Calculated properties

- monoclinic HfO<sub>2</sub>, Mg-H pair (Mg<sub>Hf</sub>–H<sub>i</sub>), charge 0, spin 1/2, about C1 symmetry, nucleus: Hf with 7 O at 2.04 to 2.27 Å, 2.1 Å from the atom with the most spin: hybrid DFT (HSE06) (remark: this charge is never the stable one; the isotropic part lacks core polarization) A<sub>iso</sub>(¹⁷⁷Hf) -18.0 MHz, ¹⁷⁷Hf dipolar HFC A<sub>dip</sub> (A∥ = A<sub>iso</sub> + 2A_dip) -0.66 MHz